DFT results

Q: What does HSE06 on r2SCAN geometries give for an O atom (bonded to 1 Ga and 3 Zn at 1.85 to 2.07 Å) in amorphous Ga-Zn mixed oxide with a molar Ga-to-Zn ratio of 1:5 (melt-quench model no. 2, without defects) (remark: such values missed their lab check; a learned potential made the glass)?
A: The quadrupole coupling C_Q of ¹⁷O is -3.49 MHz.

Q: What does r2SCAN meta-GGA give for an O atom (bonded to 1 In, 1 Ga and 1 Zn at 1.92 to 2.07 Å) in amorphous InGaZnO$_{4}$ cooled from the melt at 270 K/ps (melt-quench model no. 7, without defects) (remark: such values missed their lab check; a learned potential made the glass; the sign means little, as η is near 1)?
A: The quadrupole coupling C_Q of ¹⁷O is -5.63 MHz and the field-gradient asymmetry η is 0.90.

Q: What does r2SCAN meta-GGA give for an O atom (bonded to 2 In and 2 Ga at 1.96 to 2.26 Å) in amorphous In-Ga oxide (In:Ga = 1:2) (defect-free, quenched sample 1) (remark: such values missed their lab check; a learned potential made the glass)?
A: The quadrupole coupling C_Q of ¹⁷O is 1.18 MHz and the field-gradient asymmetry η is 0.65.

Q: What does HSE06 on r2SCAN geometries give for an O atom (bonded to 3 In and 1 Zn; 3.89 Å from the defect) at an O vacancy holding two H (charge 0; as two H on metals; the missing O was bonded to 1 In and 2 Zn; nearest metals Zn at 2.2 Å, In at 2.2 Å, Zn at 2.4 Å, In at 2.9 Å and Zn at 3.2 Å) in a-InGaZnO (In:Ga:Zn = 2:1:3) (remark: such values missed their lab check; a learned potential made the glass; the sign means little, as η is near 1)?
A: The quadrupole coupling C_Q of ¹⁷O is 2.57 MHz.

Task: estimate the r2SCAN with semicore states result for an O atom (bonded to 2 In and 2 Ga at 1.84 to 2.28 Å) in a-InGaZnO (In:Ga:Zn = 1:2:1) (melt-quench model no. 1, without defects) (remark: such values missed their lab check; a learned potential made the glass).
Answer: quadrupole coupling C_Q of ¹⁷O -1.87 MHz

Task: estimate the r2SCAN with semicore states result for an O atom (bonded to 2 Ga and 1 Zn at 1.82 to 2.02 Å) in amorphous In-Ga-Zn oxide (In:Ga:Zn = 1:3:6) (defect-free, quenched sample 1) (remark: such values missed their lab check; a learned potential made the glass).
Answer: quadrupole coupling C_Q of ¹⁷O 4.90 MHz

Q: What does r2SCAN meta-GGA give for an O atom (bonded to 4 Zn; 2.89 Å from the defect) at interstitial H (charge -1; as a hydroxyl; nearest metals Ga at 2.4 Å, Ga at 2.5 Å, Zn at 2.6 Å, Zn at 2.7 Å and In at 2.8 Å) in a-InGaZnO (In:Ga:Zn = 1:3:2) (remark: such values missed their lab check; a learned potential made the glass; metals trap two of the electrons, and in HSE06 such forms are almost never as stable as charge +1)?
A: The quadrupole coupling C_Q of ¹⁷O is -2.15 MHz and the field-gradient asymmetry η is 0.71.

Task: estimate the r2SCAN meta-GGA result for an O atom (bonded to 1 In, 1 Ga and 1 Zn; 3.85 Å from the defect) at interstitial H (charge +1; as a hydroxyl; nearest metals In at 2.3 Å, In at 2.6 Å, In at 2.7 Å, In at 2.7 Å and Ga at 3.0 Å) in a-InGaZnO (In:Ga:Zn = 2:2:1) (remark: such values missed their lab check; a learned potential made the glass; includes a lasting rearrangement of the glass; the sign means little, as η is near 1).
Answer: quadrupole coupling C_Q of ¹⁷O 2.75 MHz and field-gradient asymmetry η 0.90